Calculated properties

Crystal; Symmetry; System; Functional; Remark; Result
a-In–Ga–Zn–O with cation ratio In:Ga:Zn = 3:1:2; -; "O atom (bonded to 1 In, 1 Ga and 2 Zn; 3.43 Å from the defect) at an O vacancy holding one H (charge +1; as H on metal; the missing O was bonded to 3 In and 1 Ga; nearest metals Ga at 1.9 Å, In at 2.2 Å, In at 2.3 Å, In at 2.7 Å and Zn at 3.0 Å)"; r²SCAN; "not checked against measurements; a learned potential made the glass; without the cell's charged background, about 0.2 eV higher per unit of positive charge; with the core hole its sign may differ"; "initial-state O 1s core-level binding energy shift relative to the O average in the defect-free film -0.22 eV; initial-state oxygen 1s core-electron binding energy minus that of the same atom without the defect -0.03 eV"
AlN; -; Ag-on-Al substitution, q = +1, S = 3/2, without phonon–carrier scattering, n_def = 1×10²⁰ cm⁻³; HSE06 (partly with r²SCAN force constants) + T-matrix and Boltzmann transport; "the same calculation in r2SCAN missed its lab check on dopants that give free carriers; the defect's scattering is probably a little low; leaves out scattering by the defect's spin or reorientation; from a small supercell, whose images affect the defect strongly"; "phonon thermal conductivity normal to the c-axis at 300 K 118 W m⁻¹ K⁻¹; lattice contribution to the thermal conductivity in the c direction at 300 K 123 W m⁻¹ K⁻¹"
monoclinic HfO2; P2_1/c; N-on-O substitution, threefold O site, charge +4, 1 unpaired electron, N relaxed off the site like an interstitial beside a vacancy, no free-carrier scattering, 1×10²⁰ cm⁻³, direction-averaged; HSE06 (partly with r²SCAN force constants) + T-matrix and Boltzmann transport; "the same calculation in r2SCAN missed its lab check on dopants that give free carriers; leaves out scattering by the defect's spin or reorientation; the host's anharmonic force constants fit less well than usual"; κ_lat at 300 K with the defects modeled as pure mass disorder 13.1 W m⁻¹ K⁻¹
COOH/Ru(10-15) precovered with dmbd at a density of 1.2 nm⁻²; -; 1.69 nm² cell, dmbd: 2,3-dimethylbutadiene; optB88-vdW//rev-vdW-DF2; "the same calculation in rev-vdW-DF2 missed its lab check on clean surfaces; the clean surface's cell may differ in width"; adsorption energy difference from the bare surface (positive if weaker) -0.08 eV
GaN; -; vacancy–Mn defect pair (V_N–Mn_Ga), charge -1, spin 2, about C1 symmetry, nucleus: Ga with 3 N at 1.97 to 2.02 Å, 2.76 Å from the atom with the most spin; r²SCAN on HSE06 geometries; may be spin-contaminated; "⁶⁹Ga quadrupole coupling constant 13.5 MHz; ∫(ρ↑ − ρ↓) dV over the atom's Voronoi cell -0.183 electrons"
borosilicate glass (BSG) with 4 B atoms per 15 Si atoms (Si30B8O72 cell); -; reaction Si-O + NH3 → Si-NH2 + H-O of one molecule with one Si-O bond, for one representative 1.61 Å Si–O bond, attacked Si coordinated by 4 O, leaving O by 2 Si, Si–O–Si angle 148°; rev-vdW-DF2 on r²SCAN+rVV10 geometries; "the same calculation in r2SCAN+rVV10 missed its lab check on reaction energies; the glass is a bond-switching model"; reaction energy relative to the gas-phase molecule and the pristine glass (negative = exothermic) 0.98 eV
insertion reaction NiCl2 + SiCl2 → Ni(SiCl3)Cl in the gas phase; -; -; ωB97X-D3(BJ); spin-contaminated; "activation entropy ΔS‡ at 298 K and 1 bar for the singlet pathway from isolated reactants -159.4 J/(mol K); zero-point energy of the singlet transition state relative to the separated reactants 2.1 kJ/mol"
isolated Ir impurity on an outermost-layer site of the (0001) surface of ferromagnetic Co; -; -; rev-vdW-DF2; this method missed its lab check on pure metals; "formation energy of substitutional Ir on the Co site, referenced to solid Ir and ferromagnetic solid Co -0.02 eV; energy of the impurity at this site relative to the same kind of site 4.0 Å deep (negative means more stable here) -0.22 eV"
MgO; Fm-3m; N on O's site, net spin 1 μB at charge +2 and 2 μB at charge +1; HISS; "one charge is never the lowest (negative U); a lower electronic state was found; such values missed their lab check"; Franck–Condon energy EFC in final charge state +1, from the ground-state geometry of initial charge state +2 6.16 eV
the gas-phase protolysis W((CH3)3CN)2(N(CH3)2)2 + HI → W((CH3)3CN)2(N(CH3)2)I + HN(CH3)2; -; -; ωB97X-D3(BJ); -; "r_W–I (new bond in product 1) 2.64 Å; W–I Mayer bond order in the first product (new bond) 0.97; Hirshfeld charge q(W) in the first product 0.55 e; r(H–N) for the bond formed in the second product 1.01 Å; MBO of the newly formed H–N bond in product 2 0.98"
additional F atom in a-Ir45Ta55; -; mean of the model structures; r²SCAN on a learned potential's geometries; "the search's rougher settings may have chosen the wrong site or path; an unconverged hop may be higher; a learned potential made the glass"; average hop distance along the lowest-barrier percolating path 1.5 Å
Rh(111) + 8.0 S/nm² (adsorbed on the bare surface); -; periodic surface cell, 0.75 nm² in area; r²SCAN+rVV10; "from a provisional projection; r2SCAN+rVV10's magnetism here may be an artefact"; "average back-bond ICOHP to Rh before surface modification (bonds that stay intact, surface Rh that receives 1 added S) -1.27 eV; mean ICOHP of the intact Rh–Rh back bonds after modification, for surface Rh bonded to 1 added S -1.16 eV"
polar Pca2_1 HfO2(001) slab between the Ti faces of two TiN(111) electrodes shorted together; -; 10 cation monolayers, rocksalt TiN epitaxially strained to the ferroelectric, atomically sharp interfaces, monodomain, P referenced to the Fm-3m fluorite phase; r²SCAN+rVV10; the same calculation in HSE06 missed its lab check; "EC − EF at the interface that the polarisation points away from 1.18 eV; n-type Schottky barrier with polarisation pointing towards the interface 1.26 eV; hole injection barrier at the electrode from which the polarization points away 3.78 eV; hole Schottky barrier height with polarization pointing toward the interface 3.71 eV"
HfO4Zr; Pc; Si–La defect pair (Si_Hf–La_Zr), polar orthorhombic phase, Hf and Zr in alternate (001) planes, charge 0, spin 1/2, about C1 symmetry, nucleus: La with 8 O at 2.31 to 2.72 Å, part of the defect, 4.41 Å from the atom with the most spin; HSE06; a lower, rearranged state exists; ∫(ρ↑ − ρ↓) dV over the atom's Voronoi cell 0.000 electrons
reaction MoHCp(CO)3* → MoH(CO)3* + (Cp)* on Mo(110) precovered with 9.1 NH per nm²; -; slab area 1.75 × 10⁻¹⁴ cm² per cell; harmonic transition-state theory on RPBE//rev-vdW-DF2; "the layer has a lower arrangement that the search missed; the barrier may be far too high, as the path may not begin at the reactant's lowest pose; only an estimate, as no saddle converged; may be too fast, as any rise to the separated fragments isn't counted"; log10 of the probability of reaction per impinging gas molecule at 300 °C, provided the layer does not block it -21.0
gaseous Te(NHMe)2; -; name: bis(methylamido)tellurium; binary-encounter-Bethe (BEB) theory on G0W0 levels//ωB97X-D3(BJ); not checked against measurements; "σ_ion (total, electron impact, 50 eV) 16.7 Å²; σ_ion (total, electron impact, 70 eV) 17.1 Å²; σ_ion (total, electron impact, 100 eV) 16.3 Å²; σ_ion (total, electron impact, 200 eV) 12.6 Å²; σ_ion (total, electron impact, 500 eV) 7.21 Å²; σ_ion (total, electron impact, 1000 eV) 4.33 Å²"
AlRu(311); Pm-3m; slab thickness 16.2 Å, surface cell 1×1, ions relaxed, plane spacing d = 0.45 Å at the cut, as-cut terminations Ru and Al, Ru side, Ru atom at depth 0.62 Å (outermost atom at 0); r²SCAN; r2SCAN probably overstates the clean faces' magnetism; "atomic displacement along the outward surface normal from the bulk-truncated position 0.02 Å; in-plane shift Δr∥ from the bulk lattice site 0.23 Å; q_Bader -0.99 e; nearest-neighbor Ru-Ru distance 2.431 Å; atomic magnetic moment 0.00 μB"
4H-SiC(0001), with one OH on each top Si atom; -; recoil ejection of H from the surface, 6.218 eV H recoil perpendicular to and away from the surface, outermost site, 1 H–O surface bond, cell area 0.98 nm², 0 K, one run; r²SCAN molecular dynamics; -; "ΔE_pot at 1.63 fs 1.56 eV; ΔE_pot at 3.71 fs 3.94 eV; ΔE_pot at 8.23 fs 5.31 eV; ΔE_pot at 16.05 fs 5.42 eV; ΔE_pot at 23.72 fs 5.35 eV; ΔE_pot at 32.22 fs 5.42 eV"
clean Cu2O(111); -; "C atom (in C3H9Si; bonded to 3 H and Si; one of 2 alike) of reacted SiMe3Cl (split into C3H9Si (on Cu and O) and Cl (on Cu)), surface concentration Γ = 0.81 nm⁻²"; PBEsol ΔSCF on r²SCAN+rVV10 geometries; "its lab check passed, but had no case like this; another termination may be more stable; the surface is metastable, as it has a lower form; includes a rearrangement of the slab; other products may be lower"; binding energy Eb of the carbon 1s level with respect to the vacuum level of the surface without adsorbates (calibrated to one measured line) 289.19 eV
Ca-Si co-doped wurtzite AlN with 16.7% Ca and 16.7% Si on the cation sites; -; ε = -1% (biaxial), (0001) film, Al32Ca8Si8N48 SQS supercell, collective wurtzite-to-wurtzite inversion via the layered-hexagonal geometry; PBEsol; not checked against measurements; "activation barrier for ferroelectric switching 497.3 meV per formula unit; energy difference between the reversed and initial states at fixed dopant positions -8.7 meV per formula unit; ferroelectric polarization Ps along c, half of the total reversal 2P_s 131.3 μC/cm²"
diffusion of the pair of substitutional Zn and a vacancy on Si sites along the (211) twin boundary in C11b MoSi2; -; -; PBEsol; not checked against measurements; "migration activation energy Ea,m parallel to [1-20] 1.66 eV; migration activation energy Ea,m parallel to [21-5] 1.66 eV; minimum migration barrier over directions, relative to the bulk value 1.06 eV"
TiH2Br2 + BH3 → TiH3Br + BH2Br (gas-phase ligand exchange); -; -; collision-limit rate theory on PBE0-D3(BJ)//ωB97X-D3(BJ); "not checked against measurements; no saddle was found, and the real rate may be far lower; the pair may be trapped as a complex"; "upper limit to log₁₀ k at 100 °C (high-pressure limit, k in cm³ molecule⁻¹ s⁻¹) -25.3; upper limit to log₁₀ k at 200 °C (high-pressure limit, k in cm³ molecule⁻¹ s⁻¹) -21.8; upper limit to log₁₀ k at 300 °C (high-pressure limit, k in cm³ molecule⁻¹ s⁻¹) -19.4; upper limit to log₁₀ k at 400 °C (high-pressure limit, k in cm³ molecule⁻¹ s⁻¹) -17.8"
cubic O3Y2; Ia-3; vacancy–F defect pair (V_O–F_O), charge 0, spin 1/2, about C1 symmetry, nucleus: Y with 6 O at 2.26 to 2.34 Å, 3.75 Å from the atom with the most spin; PBEsol on HSE06 geometries; "hardly checked against measurements for such a metal; the orbital term is left out, and may be large; the isotropic part lacks core polarization"; "isotropic part of the ⁸⁹Y hyperfine tensor -13.2 MHz; anisotropic ⁸⁹Y hyperfine parameter b (A∥ = a + 2b) -0.90 MHz"
a-InZnO (In:Zn = 1:5); -; "O atom (neighbours Zn at 1.87 Å (which has 5 O), Zn at 1.94 Å (4 O), In at 2.19 Å (5 O), In at 2.32 Å (4 O); 4.29 Å from the defect) at an O vacancy holding one H (charge 0; as H on metal; the missing O was bonded to 2 In and 1 Zn; nearest metals Zn at 2.0 Å, In at 2.1 Å, In at 2.6 Å, Zn at 2.8 Å and Zn at 3.0 Å)"; r²SCAN; "not checked against measurements; a learned potential made the glass; it may ionize in a larger cell; this form is never the stable one in HSE06"; "¹⁷O Fermi contact term -46.2 MHz; ¹⁷O hyperfine tensor eigenvalue closest to zero -37.1 MHz; ¹⁷O HFC tensor principal value of intermediate magnitude -37.3 MHz; principal ¹⁷O hyperfine coupling constant of largest magnitude -64.0 MHz"
bixbyite In2O3; Ia-3; Hf on In's site next to a vacancy of O, on the In site with 6 O neighbours at a mean 2.19 Å, net spin 0 μB at charge +3 and 1 μB at charge +2; HSE06; "the pair isn't bound at some charges; the host also self-traps holes; such values missed their lab check"; emission bandwidth at 0 K for hole capture by a center of charge +2 0.41 eV
aqueous cleavage of the Sn-O bond of Sn(OH)3-OSn(OH)3 (a cluster model of SnO2) by oxalic acid; -; 3 added explicit waters, c(etchant) = 1 mol/L, via initial addition of the new group to the metal; LC-ωPBE-D3(BJ)/SMD//B3LYP-D4; "this method missed its lab check; includes the metal's uptake of water; the metal may hold too few waters; forms with a further bridge, which can be much lower, were left out"; "Gibbs free energy of the reactant complex relative to the separated reactants at 25 °C -74.1 kJ/mol; Gibbs free energy of the first transition state (Sn-O bond formation) relative to the separated reactants at 25 °C -76.2 kJ/mol; ΔG of the first intermediate (bond unbroken, new non-aqua ligand on the metal) vs. separated reactants at 25 °C -102.8 kJ/mol; Gibbs energy at 25 °C of the second transition state, where the tin–oxygen bond forms, referenced to infinitely separated reactants -77.5 kJ/mol; relative Gibbs energy ΔG of INT2 (bond uncleaved, incoming non-water group bound to the metal, 25 °C, separated reactants as zero) -153.8 kJ/mol; Gibbs free energy of the product complex relative to the separated reactants at 25 °C -125.4 kJ/mol"
clean β-Si3N4(10-10) slab; -; "surface N atom (bonded to 3 Si, and to B of the adsorbate; 0.4 Å above the adsorbate-free surface's top heavy atom) beside intact adsorbed BCl3, surface concentration Γ = 0.76 nm⁻²"; PBEsol ΔSCF on r²SCAN+rVV10 geometries; "its lab check passed, but had no case like this; at best metastable, as a reacted form is lower; a bond of the surface opens"; "binding energy Eb of the nitrogen 1s level with respect to the vacuum level of the surface without adsorbates (calibrated to one measured line) 405.58 eV; ΔBE(N 1s) vs. the substrate peak 1.92 eV"
Cu(100) (clean surface); -; "C atom (in C6H16NSi; bonded to H, N and 2 C; one of 2 alike) of reacted SiH3(NiPr2) (split into C6H16NSi (on Cu) and H (on Cu)), surface concentration Γ = 0.99 nm⁻²"; PBEsol ΔSCF on r²SCAN+rVV10 geometries; "its lab check passed, but had no case like this; other products may be lower; the hole is probably overscreened in this small cell"; BE(C 1s) relative to the Fermi edge with single-line experimental calibration 285.56 eV
clean Si0.5Ge0.5(100)-p(2×2) with buckled dimers; -; "Ga atom (in C4H10Ga; bonded to 2 C, and to Ge of the surface) of reacted GaEt3 (split into C4H10Ga (on Ge) and C2H5 (on Si)), surface concentration Γ = 0.82 nm⁻²"; r²SCAN ΔSCF on r²SCAN+rVV10 geometries; "its lab check passed, but had no case like this; one random arrangement of the alloy; its calibration, in a metal, may not carry over; other products may be lower"; binding energy Eb of the gallium 2p3/2 level with respect to the vacuum level of the surface without adsorbates (calibrated to one measured line) 1121.92 eV
rutile O2Sn; P4_2/mnm; Ta–Al defect pair (Ta_Sn–Al_Sn), most stable geometry for each charge state; DD-r²SCAN; "the supercell may bias an open shell's anisotropy; not checked against measurements"; "dE_f/dε_∥ ((001) biaxial strain, tension positive, charge state +1, EF = E_VBM) 93 meV/%; formation energy strain slope, uniaxial tension ∥ [100], q = +1, EF − E_VBM = 0 18 meV/%"
α-Al2O3; R-3c; N on O's site next to Y on Al's site, in its lowest form at each charge; HSE06; "the supercell may bias an open shell's anisotropy; not checked against measurements"; "formation energy change ΔE_form of the defect in charge state 0 for a -1.5% hydrostatic change in cell volume 376 meV; formation energy change ΔE_form of the defect in charge state 0 for a +1.5% hydrostatic change in cell volume -368 meV; E_form(ε_biax = -2%) − E_form(ε_biax = 0), (001) plane, q = 0 973 meV; E_form(ε_biax = +2%) − E_form(ε_biax = 0), (001) plane, q = 0 -933 meV; ΔE_form (-1% strain, uniaxial stress ∥ [100], q = 0, most stable orientation) 160 meV; ΔE_form (+1% strain, uniaxial stress ∥ [100], q = 0, most stable orientation) -175 meV"
a-InZnO (In:Zn = 2:1); -; "O atom (of a hydroxyl; neighbours Zn at 2.05 Å (which has 4 O), In at 2.21 Å (6 O), Zn at 2.30 Å (5 O); H at 0.996 Å; 1.0 Å from the defect) at interstitial H (charge +1; as a hydroxyl; nearest metals Zn at 2.4 Å, In at 2.7 Å, In at 2.7 Å, Zn at 2.8 Å and In at 2.9 Å)"; r²SCAN with a full core hole; "such values missed their lab check; a learned potential made the glass; includes a lasting rearrangement of the glass"; "defect-induced shift of the same atom's O K-edge onset 1.63 eV; shift of the intensity-weighted mean energy of the O K-edge absorption vs. the same atom with the defect absent 0.72 eV"